Formula	Space group	Case	Functional	Average outward breathing displacement of the defect's nearest neighbours [Å]	Largest atomic shift in the host crystal [Å]
AlNaSi	Cmme, #67	neutral missing silicon atom, under -1% of biaxial strain in the (110) plane, 24-atom cell	DFT-PBE	-0.042	0.055